Calculated properties

With r²SCAN, we obtain for a neutral B interstitial in PtNi5GeSi5 [Pm] (24-atom cell) a maximum change in position of a host atom of 0.403 Å. Calculations on a neutral C-on-N antisite in a sheet of CuC4N2H4Cl2 (26-atom cell) with r²SCAN yield a net magnetic moment of the simulation cell (spin only) of 1 Bohr magnetons and a maximum site-projected spin moment of 0.601 Bohr magnetons. With r²SCAN, we obtain for a neutral Rh-on-Co antisite defect (Rh_Co) in Al3CoRh2 [P4/mmm] (24-site supercell) an average outward relaxation of the first-neighbor shell around the defect of 0.041 Å and a maximum change in position of a host atom of 0.041 Å. Calculations on the (100) face of MnSrSb2 [P4/nmm] (8.7 Å thick film) with PBEsol (remark: not the ground state) yield a density of electronic states g(E) within roughly 0.2 eV on either side of the Fermi level of 0.690 states/eV per atom, a spin polarization near E_F of 5.27 % and a maximum site-projected spin moment of 2.901 Bohr magnetons. With r²SCAN, we obtain for Al2CdS3Se [P1] a lattice parameter a of 5.625 Å, a cell parameter along the b axis of 5.688 Å and a cell length c of 6.467 Å. With PBEsol, we obtain for a (001) film of Nb2VC2 (about 11 Å thick (on the ordered crystal's own axes), with W for the outermost V) a density of electronic states g(E) within roughly 0.2 eV on either side of the Fermi level of 0.666 states/eV per atom. With r²SCAN, we obtain for the (100) face of PtCoFe [Imm2] (3.9 Å thick film) (remark: doubtful: it includes the strain energy of another functional's geometry) a surface formation energy of 2.1 J m-2. Calculations on IrTaSi [Pnma] with OFR2 yield a density of electronic states g(E) within roughly 0.4 eV on either side of the Fermi level of 0.302 states/eV per atom. Calculations on Zr on the La site (Zr_La) in ZnAg4La [F-43m] (substituted fraction x = 1/4) with HSE06 yield an energy of substitution of 1.9 eV. With rMS-RPBEl, we obtain for the (001) surface of rock-salt ThC [Fm-3m] (10.6 Å film) a density of electronic states g(E) within roughly 0.2 eV on either side of the Fermi level of 0.333 states/eV per atom. Calculations on Ru on the Te site (Ru_Te) in alpha-tellurium(IV) oxide [P41212] (substituted fraction x = 1/8) with PBEsol (remark: doubtful) yield a computed max. energy gap near E_F of 0.785 eV. As measured, undoped TeO2 (P41212) has an optical gap of 3.5 eV. With HSE06, we obtain for a neutral vacancy on the B sublattice (V_B) (site 2 of 3) in Al2ScB3N6 [Cm] (36-site supercell) (remark: doubtful) a computed max. energy gap near E_F of 2.174 eV. With AM05, we obtain for a neutral vacancy on the P sublattice (V_P) in CrVO4-type aluminium orthophosphate (48-site supercell) a net magnetic moment of the simulation cell (spin only) of 5 Bohr magnetons and a maximum site-projected spin moment of 1.102 Bohr magnetons. With r²SCAN, we obtain for AlGaAsSb [P3m1] a lattice parameter a of 4.182 Å and a cell length c of 6.899 Å. Calculations on a neutral Al-on-Ru antisite defect (Al_Ru) in Al4CuRu [I4/mmm] (24-site supercell) with r²SCAN yield a density of electronic states g(E) within roughly 0.4 eV on either side of the Fermi level of 0.359 states/eV per atom. With PET-OMAD-S (machine-learned potential), we obtain for a neutral vacancy on the Te sublattice (V_Te) in W3TaSe6Te2 [P-6m2] (36-atom cell, μ_i = μ_i(pure element)) (remark: doubtful: it includes the strain energy of another functional's geometry) a formation enthalpy of 2.5 eV. Calculations on a (100) film of LaAg2Zn2 (about 8 Å thick (on the ordered crystal's own axes), with Au for the outermost Ag) with HSE06 yield a workfunction of 3.5 eV. Calculations on a neutral Nb-on-vanadium antisite defect (Nb_V) in Ta2NbV2C5 [R-3m] (40-atom cell, μ_i = μ_i(pure element)) with MACE-MPA-0 (machine-learned potential) yield a formation enthalpy of -0.4 eV. Calculations on RuNb4 [P-1] with HSE06 yield a density of electronic states g(E) within roughly 0.4 eV on either side of the Fermi level of 0.599 states/eV per atom. Calculations on Sn on the Cd site (Sn_Cd) in wurtzite cadmium monosulfide [P63mc] (substituted fraction x = 1/24) with HSE06 yield an energy of substitution of 1.6 eV. With PBEsol, we obtain for a neutral vacancy on the O sublattice (V_O) (site 1 of 4) in BiGd3O7 [Cmcm] (44-atom cell, μ_i = μ_i(pure element)) a formation enthalpy of 1.9 eV. With PET-OMat-S (machine-learned potential), we obtain for Pd8Rh [I4/mmm] an arithmetic mean of the Voigt and Reuss shear moduli of 48.69 GPa, an E_Hill of 132.5 GPa, a C11 of 242.5 GPa, a C12 of 92.37 GPa, a C13 of 140.3 GPa and a C33 of 192.6 GPa. Calculations on C on the N site (C_N) (next to 1 Ga, 2 Sn and 1 Zn) in Sn3Ga2Zn3N8 [P-4] (12.5% C doping) with PBEsol yield a computed max. energy gap near E_F of 0.339 eV and a computed occupied-unoccupied gap of 0.000 eV. With HSE06, we obtain for a neutral Ga-on-Sc antisite defect (Ga_Sc) (8-fold site) in GaCu2PdSc4 [R-3m] (32-site supercell) a density of electronic states g(E) within roughly 0.4 eV on either side of the Fermi level of 0.512 states/eV per atom.